DFT results

We ran rev-vdW-DF2 on the reaction Ta(CH3)3Cl2* → Ta(CH3)3Cl* + Cl* on Si-terminated TaSi2(10-12) precovered with 6.5 CH3 per nm² (1.53 nm² cell) (remark: the saddle has no imaginary mode on a rigid slab; the surface itself rearranges; the layer rearranges into a higher form than its reference, and a lower one may exist) and found that its r(Ta···Cl) of the scissile bond in the transition structure is 3.50 angstrom, its net atomic Bader charges summed over the adsorbate in the transition state is -1.45 e and its zero-point energy contribution to the forward activation barrier is 0.09 eV.